Computed values

[DFT-HSE06] (010)-oriented IrPTe surface (space group Pmn21), 9.8-Å-thick slab (remark: doubtful): work function = 4.87 eV
[HSEsol] Au2Ag3 intermetallic (space group Fdd2), (010) face, 10.5-Å-thick slab (remark: doubtful: it includes the strain energy of another functional's geometry): specific surface energy = 0.98 J/m^2